First-principles data

r2SCAN on r2SCAN+rVV10 geometries gives a surface Al atom (bonded to 3 N, and to F of the adsorbate; 1.8 Å below the adsorbate-free surface's top heavy atom; one of 2 alike) beside intact adsorbed WF6 on AlN(0001), with three F for every four top Al atoms (coverage 1.00 per nm²) (remark: the slab has an unscreened polarization field; a bond of the surface opens) a net Bader charge of the aluminum atom in the ground state of 2.43 e, a final-state partial charge on Al from Bader analysis, including the charge of the core hole of 2.77 e and a full span of initial-state Al 2p3/2 XPS shifts within the set of like atoms (highest − lowest) of 0.18 eV.
r2SCAN on r2SCAN+rVV10 geometries gives a surface Al atom (bonded to 3 O, and to N of the adsorbate; 0.5 Å above the adsorbate-free surface's top heavy atom) beside the adsorbed product of the step SiH3* → SiH2* + H* (earlier: SiH3(NiPr2) dissociates at its bond to NiPr2) on pristine α-Al₂O₃(0001) (at a coverage of 0.73/nm²) (remark: the product may have lower forms) a net Bader charge of the aluminum atom in the ground state of 2.46 e and a final-state partial charge on Al from Bader analysis, including the charge of the core hole of 2.88 e.